Calculated properties

β-Ga₂O₃(100) slab in vacuum (6 cation layers, bulk space group C2/m), indexed on a 12.2 × 3.0 × 5.8 Å cell, 2×1 cell, with 2 NH3 taken up on each face per 35 Å² cell by PBEsol on r²SCAN+rVV10 geometries (remark: not checked against measurements; some molecules are loosely bound and turn easily; sensitive to the arrangement of H) => magnitude of the difference between its faces' vacuum levels 0.00 eV
6-cation-layer α-Al₂O₃(11-20) slab (corundum, R-3c) in vacuum, indexed on a 4.8 × 4.8 × 13.0 Å cell, with 2 × (O replaced by NH) on each face per 36 Å² cell by r²SCAN+rVV10 (remark: not checked against measurements; sensitive to the arrangement of H) => magnitude of the difference between its faces' vacuum levels 0.00 eV, change in ionisation energy from the bare film (from the bulk band edge, mean of both faces) -2.19 eV